MgHgSi2As4 (space group No. 82); r2SCAN+rVV10; calculated E_gap: 1.18 eV
GeSi7 (space group No. 215); DFT-r2SCAN; calculated E_gap: 0.59 eV
NaAlSi7P2 (space group No. 11); DFT-HSE06; calculated E_gap: 0.91 eV
Fe4Co3 (space group No. 139); DFT-r2SCAN; calculated E_gap: 0.00 eV